DFT results

Formula, Symmetry, Case, Functional, Remark, Result, lab value
zircon-type ScPO4, I4_1/amd, +0.75% [110] uniaxial strain, PBEsol, -, lattice constant a 6.596 Å; lattice constant c 5.782 Å; density 3.695 g/cm³; mean distance to the nearest neighbour 1.647 Å; shortest distance from Sc to its first shell of neighbours 2.156 Å; longest distance from Sc to its first shell of neighbours 2.249 Å, "unstrained ScPO4 (pretulite, I41/amd): density 3.71 g/cm³ (calculated from X-ray cell); unstrained ScPO4 (zircon, I41/amd): a = 6.574, c = 5.791 Å"
Mg2Zn2SeTe3, Pm, +2% biaxial strain in the (001) plane, PBEsol, -, electron effective mass 0.10 m_e, -
FeLiNa3O3, Cc, -, PBE+U, -, formation energy -1.65 eV/atom, -
Sn2GeSi, R3m, -, PBEsol, doubtful, shear modulus (Hill average) 33.42 GPa; Young's modulus (Hill average) 83.81 GPa; elastic constant C11 106.3 GPa; elastic constant C12 37.84 GPa; elastic constant C13 26.64 GPa; elastic constant C33 116.2 GPa, -
Heusler Rh2MnGe, -, -, AM05, without LO-TO splitting, highest zone-center phonon 248 cm-1, -
BaSrZr2O6, Fm-3m, -, PBEsol, -, electron effective mass 0.49 m_e, -
VWS2Se2, P3m1, cell parameters taken from WMoS2Se2, HSE06, -, magnetic moment 0.17 μB/atom, -
NiW, R-3m, -, WC, -, density of states within about 0.2 eV of the Fermi level 1.082 states/eV per atom; mean Fermi velocity 4.295 10⁵ m/s, -